Calculated properties

r2SCAN+rVV10 predicts that lead(IV) fluoride (#139) has a Pb 6s orbital occupancy per atom of 0.8, a band center ε_6s − E_VBM of occupied Pb states of -5.89 eV, a Pb 6p orbital occupancy per atom of 0.6, a band center ε_6p − E_VBM of occupied Pb states of -2.66 eV, a F 2p orbital occupancy per atom of 5.5 and a band center ε_2p − E_VBM of occupied F states of -1.18 eV.

r2SCAN meta-GGA predicts that B4CsK2O10P (#2) has a computed E_g (direct) of 5.62 eV.